Compound; Symmetry; System; Functional; Remark; Result
sinoite (disilicon dinitride oxide); -; carbon at the nitrogen position adjacent to a vacant nitrogen site (C_N–Va_N), charge +2, atom: Si with 1 O at 1.60 Å, 1 N at 1.68 Å and 1 C at 1.70 Å, 1.7 Å from the defect; DFT (r2SCAN); -; "ground-state Bader charge of Si 2.82 e; change in Si Bader charge relative to the perfect crystal -0.31 e"
single Fe adatom on α-cristobalite SiO2(101) with 4.9 single silanols per nm²; -; unreacted with the surface; r2SCAN+rVV10; this method missed its lab check; adatom binding energy Eb, free-atom reference (positive = bound) 0.81 eV
diamond (carbon); -; substitutional tungsten (W_C), net spin 1 μB at charge -1 and 0 μB at charge -2, in a metastable form at charge -1; DFT (r2SCAN); this method missed its lab check; "charge-state transition level (−/2−) referenced to the VBM 2.82 eV; charge-state transition level (−/2−) under the CBM 1.54 eV"
V_Si near the SiO2/4H-SiC(11-20) interface; -; 0.7 Å into the 4H-SiC from interface 1, at a site bonded to 3 C + 1 O, Fermi level at the VBM of 4H-SiC, against Si; HISS; "one site in one model; the defect moves or rebonds away from this site; includes a wider rearrangement of the stack; not checked against measurements"; "formation energy for a defect charge of +2 0.93 eV; formation energy for a defect charge of +1 2.54 eV; formation energy for a defect charge of 0 6.11 eV"
AlN(0001), with OH on three in four of the top Al atoms and H2O on the rest; -; "band of the Al-O stretch of OH bonded to Al (mixed with the motion of the slab's own bonds; the lower in wavenumber of 2 such; 8 modes per cell), 1.0 nm² cell"; rev-vdW-DF2; the slab has an unscreened polarization field; intensity-weighted average harmonic wavenumber 681 cm⁻¹
monoclinic HfO2; P21/c; Ba on Hf's site next to interstitial Cu, in its lowest form at each charge; hybrid DFT (HSE06); "the supercell may bias an open shell's anisotropy; not checked against measurements"; "ε(0/-1) − E_VBM at ΔV/V = -1.5% (hydrostatic) 2.816 eV; ε(0/-1) − E_VBM at ΔV/V = +1.5% (hydrostatic) 2.926 eV; defect level E(0/-1) − Ev, (001) biaxial strain of +2% 2.842 eV; thermodynamic transition level ε(0/-1) relative to the valence band maximum, uniaxial stress along [100] giving -1% strain 2.821 eV; thermodynamic transition level ε(0/-1) relative to the valence band maximum, uniaxial stress along [100] giving +1% strain 2.922 eV"
isolated gold adatom on the (0001) surface of cobalt subjected to 3% tensile biaxial strain; -; -; transition-state theory on RPBE; not checked against measurements; surface-diffusion hop rate per path, lowest-barrier direction, 25 °C 3.8e+10 s⁻¹
4H-silicon carbide; #186; beryllium at the carbon position (Be_C), 4H polytype, charge +3, spin 1/2, on the quasi-cubic site of C, about C1 symmetry, nucleus: Si with 3 C at 1.82 to 1.89 Å and 1 Be at 2.24 Å, 3.4 Å from the atom with the most spin; hybrid DFT (HSE06); the isotropic part lacks core polarization; "smallest-magnitude principal value of the ²⁹Si hyperfine tensor -78.5 MHz; median-magnitude eigenvalue of A(²⁹Si) -80.4 MHz; largest-magnitude principal component of A(²⁹Si) -156 MHz"
lone Zn adatom on stepped Hf(0001) at the B step (triangular microfacet); -; -; DFT (PBEsol); the same calculation in r2SCAN+rVV10 missed its lab check on metal adatoms; E_ads(step foot) relative to the gas-phase atom (negative = exothermic) -2.249 eV
SiH3 adsorbed on Ru(0001) precovered with 5.9 Cl per nm²; -; 1.02 nm² cell; RPBE//rev-vdW-DF2; the same calculation in rev-vdW-DF2 missed its lab check on clean surfaces; "ΔE_form (ref. SiH4(g) and H2(g)) -1.02 eV; change in adsorbate binding energy from the clean surface (positive = weakened, negative = strengthened) 0.93 eV"
bare TiN(100); -; "surface Ti atom (bonded to 5 N and H; 0.1 Å below the adsorbate-free surface's top heavy atom; one of 2 alike) beside intact adsorbed SiH2, coverage 0.86 per nm²"; r2SCAN ΔSCF on r2SCAN+rVV10 geometries; its lab check passed, but had no case like this; "EB(Ti 2p3/2) − EB(substrate Ti 2p3/2) 0.06 eV; Ti 2p3/2 initial-state shift vs. the substrate line 0.13 eV; final-state (screening) contribution to the Ti 2p3/2 binding energy shift from the substrate line -0.07 eV"
reaction Ir(cod)(Cp)* → Ir(Cp)* + cod* on Ir(211) precovered with 7.7 O per nm²; -; 1.82 nm² cell, cod: 1,5-cyclooctadiene; harmonic transition-state theory on optB88-vdW//rev-vdW-DF2; "the same calculation in rev-vdW-DF2 missed its lab check on clean surfaces' barriers; any barrier to entering the layer is left out; may be too fast, as any rise to the separated fragments isn't counted"; log10 of the reactive sticking probability at 300 °C, assuming no blocking by the layer -0.1
c-boron nitride; -; sulfur at the nitrogen position adjacent to a vacant nitrogen site (S_N–Va_N), charge +1, spin 1/2, about Cs symmetry, nucleus: B with 4 N at 1.55 to 1.56 Å, 2.48 Å from the atom with the most spin, mean of 3 alike; r2SCAN on HSE06 geometries; a lower, rearranged state exists; "boron-11 quadrupole coupling constant (QCC) 0.27 MHz; N↑ − N↓ in the atom's Voronoi cell 0.008 electrons"
amorphous phase of In-Ga-Zn-O with 3:2:1 cation stoichiometry; -; "O atom (bonded to 2 In and 1 Ga; 3.15 Å from the defect) at interstitial H (charge -1; as H on metal; nearest metals Zn at 1.7 Å, In at 1.8 Å, In at 2.6 Å, In at 3.3 Å and Ga at 3.7 Å)"; DFT (r2SCAN); "such values missed their lab check; a learned potential made the glass; usually not the lowest form at this charge"; "oxygen-17 quadrupolar coupling C_Q 5.83 MHz; quadrupolar asymmetry parameter ηQ 0.07"
rutile SnO2(110) bearing terminal and bridging OH at 4.7 and 4.7 nm⁻² respectively; -; "surface O atom (bonded to H and Sn, and to Zn of the adsorbate; donating an H bond to O; 0.1 Å above the adsorbate-free surface's top heavy atom) beside the adsorbed product of the step O-ZnEt* + H2O → O-Zn(OH)* + C2H6 (earlier: ZnEt2 binds at O-H and loses Et as C2H6), coverage 0.78 per nm²"; r2SCAN+rVV10; the product may have lower forms; "O-H bond distance 0.98 Å; O-Sn bond distance 2.06 Å; r(O_surf–Zn_ads) 1.96 Å; H···acceptor distance of the hydrogen bond donated to O 1.99 Å"
uncovered (110) face of molybdenum; -; "surface Mo atom (bonded to 10 Mo, and to O of the adsorbate; 0.1 Å above the adsorbate-free surface's top heavy atom) beside intact adsorbed COS, coverage 0.89 per nm²"; RPBE ΔSCF on r2SCAN+rVV10 geometries; "its lab check passed, but had no case like this; partly dissociated, with a bond stretched by over 18%; at best metastable, as a reacted form is lower"; "Mo 3d5/2 binding energy (referenced to the Fermi level, calibrated to one measured line) 227.85 eV; EB(Mo 3d5/2) − EB(substrate Mo 3d5/2) -0.04 eV"